Calculated properties

r2SCAN+rVV10 predicts that the reaction Zr-O + HBr → Zr-Br + H-O of one molecule with one Zr-O bond in non-crystalline ZrO2 (at one 2.01 Å Zr–O bond picked for a low product, with the attacked Zr bonded to 7 O, and the leaving O to 2 Zr at 146° to the bond, before the molecule arrives) (remark: a learned potential made the glass) has an attacked-Zr Bader charge of 2.68 e and a Bader charge on the leaving O atom of -1.28 e.
r2SCAN+rVV10 predicts that the reaction Zr-O + NH3 → Zr-NH2 + H-O of one molecule with one Zr-O bond in non-crystalline ZrSiO4 (at one 2.24 Å bond picked as typical, with the attacked Zr bonded to 6 O, and the leaving O to 1 Si and 2 Zr at angles of 106° and 129° to the bond, before the molecule comes) (remark: a learned potential made the glass) has an attacked-Zr Bader charge of 2.66 e and a Bader charge on the leaving O atom of -1.52 e.
r2SCAN+rVV10 gives the reaction Zr-O + H2 → Zr-H + H-O of one molecule with one Zr-O bond in non-crystalline Zr2Al2O7 (at one 2.12 Å bond picked for a low transition state, with the attacked Zr bonded to 6 O, and the leaving O to 2 Al and 1 Zr at angles of 108° and 130° to the bond, with the molecule beside it, before it reacts) (remark: a learned potential made the glass) an attacked-Zr Bader charge of 2.66 e, a Bader charge on the leaving O atom of -1.56 e, a Bader charge q of the attacking H from the incoming molecule of 0.00 e and a Bader charge of the transferred hydrogen of -0.03 e.